Calculated properties

DFT (r2SCAN) run on Co4BeGaSi2 [#123] finished: E(lowest non-FM order) − E(FM) = -4 meV per magnetic atom